Computed values

compound & space group & case & method & remark & defect formation enthalpy ΔHf [eV] \\
\hline
Ca2PtNiN & No. 123 & V(Ca)^{0} defect, 30-atom supercell, referenced to the pure elements & PET-OMat-S (machine-learned potential) & - & 3.7 \\
YRhAl5 & No. 123 & V(Rh)^{0} defect, 56-atom supercell, referenced to the pure elements & DFT-PBEsol & doubtful & 3.7 \\
In5Ga2As2Sb5 & R3m & neutral In vacancy (site 4 of 5), 42-atom cell, from the pure elements & SevenNet-l3i5 (machine-learned potential) & - & 1.1 \\
SrHfZr2N4 & No. 160 & V(Hf)^{0} defect, 32-atom supercell, referenced to the pure elements & DFT-HSE06 & doubtful: it includes the strain energy of another functional's geometry & 4.9 \\